PBE0-D3(BJ)//ωB97X-D3(BJ) run on gas-phase ligand metathesis Sb(N(CH3)2)3 + Al(CH3)3 → Sb(N(CH3)2)2(CH3) + Al(N(CH3)2)(CH3)2 (remark: not checked against measurements) finished: Δ‡H at 298 K (singlet PES, referenced to separated reactants) = -21.2 kJ/mol
r2SCAN-D4//ωB97X-D3(BJ) run on the gas-phase protolysis SiH2Cl2 + CH3SH → SiHCl2SCH3 + H2 (remark: the same calculation in ωB97M-V missed its lab check on activation energies) finished: Δ‡H at 298 K (singlet PES, referenced to separated reactants) = 148.4 kJ/mol
PBE0-D3(BJ)//ωB97X-D3(BJ) run on bimolecular gas-phase insertion step SiHCl + SiHCl3 → SiH2ClSiCl3 (remark: the same calculation in ωB97M-V missed its lab check on activation energies) finished: Δ‡H at 298 K (singlet PES, referenced to separated reactants) = -16.3 kJ/mol
PW6B95-D3(BJ)//ωB97X-D3(BJ) run on reaction of SiH3N(CH3)2 with CH3SH to form SiH3SCH3 and HN(CH3)2 in the gas phase (remark: the same calculation in ωB97M-V missed its lab check on activation energies; part of the path wasn't followed, so the barrier may be higher) finished: Δ‡H at 298 K (singlet PES, referenced to separated reactants) = 63.6 kJ/mol
CCSD(T)//ωB97X-D3(BJ) run on protonolysis reaction InF3 + CH3C(O)OH → In(CH3C(O)O)F2 + HF in the gas phase (remark: the same calculation in ωB97M-V missed its lab check on activation energies; the saddle lies below the separated products; its basis overbinds saddles with such heavy atoms, so the barrier is probably too low) finished: Δ‡H at 298 K (singlet PES, referenced to separated reactants) = -106.6 kJ/mol
r2SCAN-D4//ωB97X-D3(BJ) run on bimolecular gas-phase insertion step SiF2 + Sn(CH3)4 → Sn(SiF2CH3)(CH3)3 (remark: the same calculation in ωB97M-V missed its lab check on activation energies) finished: Δ‡H at 298 K (singlet PES, referenced to separated reactants) = 48.5 kJ/mol
PW6B95-D3(BJ)//ωB97X-D3(BJ) run on the gas-phase protolysis Ti(N(CH3)2)4 + (CH3)3CNH2 → Ti((CH3)3CNH)(N(CH3)2)3 + HN(CH3)2 (remark: the same calculation in ωB97M-V missed its lab check on activation energies) finished: Δ‡H at 298 K (singlet PES, referenced to separated reactants) = 50.5 kJ/mol
PW6B95-D3(BJ)//ωB97X-D3(BJ) run on gas-phase protolysis of cyclopentadienylindium(I) with CH3OH to In(CH3O) + CpH (remark: the same calculation in ωB97M-V missed its lab check on activation energies; the saddle lies below the separated products) finished: Δ‡H at 298 K (singlet PES, referenced to separated reactants) = 66.3 kJ/mol
ωB97M-V//ωB97X-D3(BJ) run on gas-phase oxidative addition WCp2 + H2S → WHCp2(SH) (remark: this method missed its lab check on activation energies; part of the path wasn't followed, so the barrier may be higher; strong spin-orbit coupling is left out) finished: enthalpy barrier at 298 K with respect to the free reactants on the triplet potential energy surface = 37.7 kJ/mol
r2SCAN-D4//ωB97X-D3(BJ) run on the gas-phase abstraction Si(CH3)4 + CF3 → Si(CH2)(CH3)3 + CHF3 (remark: the same calculation in ωB97M-V missed its lab check on activation energies) finished: activation enthalpy at 298 K relative to the separated reactants on the doublet surface = 19.3 kJ/mol
ωB97M-V//ωB97X-D3(BJ) run on vapor-phase conversion of WOF4 and GeH4 into WH(O)F3 and GeH3F by exchange of ligands (remark: not checked against measurements) finished: Δ‡H at 298 K (singlet PES, referenced to separated reactants) = 103.0 kJ/mol
r2SCAN-D4//ωB97X-D3(BJ) run on formation of RhH(Me-amd)(SH)(CO)2 from Rh(Me-amd)(CO)2 and H2S by gas-phase oxidative addition, Me-amd: N,N'-dimethylacetamidinate (remark: the same calculation in ωB97M-V missed its lab check on activation energies) finished: Δ‡H at 298 K (singlet PES, referenced to separated reactants) = 45.5 kJ/mol
PBE0-D3(BJ)//ωB97X-D3(BJ) run on formation of Al(C2H4)(C2H5)2 and HBr from Al(C2H5)3 and a free Br atom via gas-phase abstraction (remark: the same calculation in ωB97M-V missed its lab check on activation energies; the saddle lies below the separated products) finished: activation enthalpy at 298 K relative to the separated reactants on the doublet surface = -31.4 kJ/mol
CCSD(T)//ωB97X-D3(BJ) run on the gas-phase protolysis SnCl2 + HBr → SnBrCl + HCl (remark: the same calculation in ωB97M-V missed its lab check on activation energies; the saddle lies below the separated products; its basis overbinds saddles with such heavy atoms, so the barrier is probably too low) finished: Δ‡H at 298 K (singlet PES, referenced to separated reactants) = -14.0 kJ/mol
ωB97M-V//ωB97X-D3(BJ) run on the gas-phase oxidative addition Ni(PF3)3 + CH3CH2I → Ni(C2H5)I(PF3)3 (remark: this method missed its lab check on activation energies; backside and radical paths weren't searched) finished: Δ‡H at 298 K (singlet PES, referenced to separated reactants) = 60.2 kJ/mol
PW6B95-D3(BJ)//ωB97X-D3(BJ) run on the gas-phase protolysis Ti(CH3)Cl3 + N2H4 → Ti(NH2NH)(CH3)Cl2 + HCl (remark: the same calculation in ωB97M-V missed its lab check on activation energies; the saddle lies below the separated products) finished: Δ‡H at 298 K (singlet PES, referenced to separated reactants) = 6.7 kJ/mol